First-principles data

When gaseous Ti(iBu)(NMe2)3 is calculated with PBE0-D3(BJ), the R(Ti-C), central atom-ligand is 2.118 Å, the R(Ti-N), central atom-ligand is 1.890 Å, the central Ti atomic charge from intrinsic atomic orbitals is 1.31 e and the Bader partial charge on the Ti centre is 2.06 e.
When gaseous TiMeF3⁻ (doublet, anion of: trifluoro(methyl)titanium) is calculated with ωB97X-D3(BJ), the Ti–C interatomic distance is 2.165 Å, the shortest central atom–ligand distance d(Ti–F) is 1.861 Å, the longest Ti(center)–F(ligand) distance is 1.882 Å, the smallest ∠(C–Ti–F) is 102 degrees, the widest angle at titanium between Ti–C and Ti–F bonds is 115 degrees and the narrowest F–Ti–F angle is 106 degrees.
We ran PBE0-D3(BJ) on gaseous TiEt(OMe)3 and found that its R(Ti-C), central atom-ligand is 2.080 Å, its R(Ti-O), central atom-ligand is 1.782 Å, its central Ti atomic charge from intrinsic atomic orbitals is 1.44 e and its Bader partial charge on the Ti centre is 2.19 e.
We ran ωB97X-D3(BJ) on the ligand-exchange pathway from TiCl4 + Zn(C2H5)2 to Ti(C2H5)Cl3 + Zn(C2H5)Cl in the gas phase and found that its Ti-C distance (new bond, first product) is 2.01 Å, its BO_Mayer(Ti–C) of the new bond in product 1 is 1.14, its Hirshfeld atomic charge of titanium in product 1 is 0.44 e, its length of the newly formed Zn–Cl bond in the second product is 2.11 Å, its second-product Mayer bond order for the newly created Zn–Cl bond is 1.02 and its Hirshfeld partial charge q(Zn) in the second product is 0.50 e.